At the HSE06 level, cubic MnZrF6 [#225] (biaxially strained by +1% in the (001) plane, cell otherwise fixed) shows a theoretical energy gap of 5.84 eV.